1. zinc blende gallium(III) arsenide, substitutional Co on the Ga site, charge -1, spin 3/2, about Td symmetry, nucleus: Co with 4 As at 2.42 Å, part of the defect and with the most spin: PBEsol on HSE06 geometries (remark: transition-metal guests' couplings missed their lab check; the orbital term is left out, and may be large) isotropic hyperfine coupling constant of ⁵⁹Co -52.7 MHz, axial part (A_∥ − A_iso)/2 of the ⁵⁹Co hyperfine coupling 0.00 MHz
2. aqueous cleavage of the Si-Si bond of SiF-Si at a corner of a ten-atom cage cut from silicon and capped with H, as on a (111) face (a cluster model of silicon) by F⁻ with NH4⁺, associative reaction path, 1 M etchant as a preformed complex, 3 added explicit waters: LC-ωPBE-D3(BJ)/SMD//B3LYP-D4 (remark: this method missed its lab check; the change with temperature is unreliable; B3LYP-D4 and ωB97M-V disagree, so the saddle may be misplaced) log10(k_Eyring/s⁻¹) per bond at 80 °C with 1 mol/L pre-associated etchant -4.4
3. Nb 4-atom cluster supported on TiN(111) with a complete O layer occupying the next layer of N sites, most stable isomer lying flat on the surface: r2SCAN+rVV10 (remark: an idealized termination; the flat form isn't level) shortest Nb-Nb distance in the cluster 2.33 Å, shortest distance to a surface O atom 2.00 Å, net atomic charge summed over the cluster, Bader method 3.31 e, net Hirshfeld spin moment of the cluster 0.4 Bohr magnetons, cluster–substrate binding energy excluding the relaxation of the detached cluster (positive = bound) 10.27 eV
4. elemental silicon (Si) (Fd-3m), palladium replacing silicon at the Shockley partial of 30° character, Burgers vector 1/6⟨112⟩, line along ⟨110⟩, glide plane (111), core structure: glide set, with its core atoms paired along the line, one defect per 15.4 Å of line: HSE06 on r2SCAN geometries (remark: the same calculation in r2SCAN missed its lab check) dislocation binding energy of the defect with charge 0, positive if attractive 1.33 eV, dislocation binding energy of the defect with charge -1, positive if attractive 1.42 eV
5. the aqueous cleavage of the B-O bond of [BF3-OSiH3]⁻ (a cluster model of borosilicate glass) by water (helped by H3PO4), 3 further explicit waters, etchant at 1 mol/L, direct path with no adduct: ωB97M-V/C-PCM//B3LYP-D4 (remark: this method missed its lab check; the change with temperature is unreliable) log10 of the pseudo-first-order Eyring rate constant per bond in s⁻¹ at 80 °C and 1 mol/L etchant -7.0, log10 of the pseudo-first-order Eyring rate constant per bond in s⁻¹ at 160 °C and 1 mol/L etchant -4.8
6. amorphous In-Ga-Zn-O (In:Ga:Zn = 2:1:2), O atom (bonded to 2 In, 1 Ga and 1 Zn; 3.70 Å from the defect) at interstitial H (charge +1; as a hydroxyl; nearest metals Zn at 2.5 Å, In at 2.6 Å, In at 2.7 Å, Zn at 2.9 Å and In at 3.1 Å): DFT (r2SCAN) (remark: not checked against measurements; a learned potential made the glass; without the cell's charged background, about 0.2 eV higher per unit of positive charge; with the core hole its sign may differ) O 1s XPS binding energy shift (initial-state approximation) referenced to the mean of all O sites in the defect-free film 0.00 eV, O 1s binding energy shift in the initial-state approximation, relative to the same atom without the defect 0.15 eV
7. ZrO2/SiO2 bilayer on (001) silicon, O atom (bonded to 2 Si at 1.59 to 1.67 Å with an angle of 139°; 3.5 Å from the defect's centre; 0.8 Å into the amorphous SiO2 from the Si/SiO2 interface at the channel's lower face) at a Si dangling bond (backed by three Si) (charge -1; 0.4 Å into the Si from the Si/SiO2 interface at the channel's lower face) in a stack: PBEsol ΔSCF on HSE06 geometries (remark: atoms' shifts narrowly missed their lab check; one small model of the interface) O 1s core-level shift relative to the same atom in the defect-free structure -0.39 eV, contribution of initial-state effects to the oxygen 1s XPS shift compared with the same atom without the defect -0.37 eV, final-state contribution to the O 1s core-level shift relative to the same atom without the defect -0.02 eV
8. reaction HfCpN* + H* → HfN* + CpH* on Hf/N-terminated HfN(100): rev-vdW-DF2 (remark: the saddle is only one stage's, and another may be higher; DFT didn't follow the whole path) d_TS(Hf-C), breaking bond 2.44 Å, length of the forming C-H bond in the transition state 1.53 Å, TS imaginary mode frequency with a frozen slab (absolute value) 1294 1/cm, net charge on the adsorbate at the saddle point (Bader partitioning) -1.02 e, ZPE difference between transition state and initial state -0.06 eV
9. Ruddlesden-Popper Sr4Ti3O10 supercell (2 f.u.) in which Zr replaces 2 of the Ti atoms, lowest-energy configuration found, relaxed to zero stress, space group P21/c: DFT (PBEsol) (remark: not checked against measurements; the Ruddlesden-Popper cell can't hold tilts that may lower it) lowest optical phonon frequency ω(Γ) for the 34-atom cell with no LO-TO correction 62 1/cm, highest optical phonon frequency at q = 0 (34-atom cell, no non-analytical correction) 814 1/cm
10. hydroxylated monoclinic HfO2 (-111) with terminal and bridging OH densities of 2.3 and 2.3 nm⁻² respectively, reaction O-H* + O-Mg(C5H5)* → (O)2Mg* + CpH (later ligand exchange; following O-H* + MgCp2 → O-Mg(C5H5)* + CpH; the grafted Mg is bonded to two O and one OH of the surface), 1.31 nm² supercell: transition-state theory on r2SCAN+rVV10 (remark: this method missed its lab check on barriers; the products lie above the transition state) base-10 logarithm of the rate constant in s⁻¹ for crossing the activation barrier at 100 °C -3.7, base-10 logarithm of the rate constant in s⁻¹ for crossing the activation barrier at 200 °C -0.3, base-10 logarithm of the rate constant in s⁻¹ for crossing the activation barrier at 300 °C 1.8, base-10 logarithm of the rate constant in s⁻¹ for crossing the activation barrier at 400 °C 3.3
11. the reaction Al(dmap)I* → AlI* + dmap* on Al-terminated Ni2Al3(10-11), dmap: 1-dimethylamino-2-propoxide: rev-vdW-DF2 (remark: this method missed its lab check; DFT didn't follow the whole path) energy barrier for the surface reaction from the adsorbed initial state 0.93 eV
12. gas-phase abstraction dicarbonyl(ethylcyclopentadienyl)rhodium + OH → Rh(cyclo[C(CHCH3)CHCHCHCH])(CO)2 + H2O: ωB97X-D3(BJ) molar activation entropy from infinitely separated reactants along the doublet reaction path at 1 bar and 298 K -147.0 J/(mol K), ZPE correction to the doublet barrier height measured from the isolated reactants -6.2 kJ/mol